Computed values

Task: estimate the hybrid DFT (HSE06) result for a C dangling bond (backed by three Si) near the interface of SiO2 on 4H-SiC(11-20) (0.9 Å into the 4H-SiC from interface 1) (remark: one site in one model; this method failed its lab check).
Answer: vertical (0 → -1) level relative to the valence band maximum of 4H-SiC 2.49 eV, Franck-Condon relaxation energy in charge state -1 after the vertical transition from 0 0.60 eV, vertical (-1 → 0) level relative to the valence band maximum of 4H-SiC 1.27 eV, Franck-Condon relaxation energy in charge state 0 after the vertical transition from -1 0.62 eV and ΔQ between the relaxed geometries of charge states 0 and -1 1.3 amu^½ Å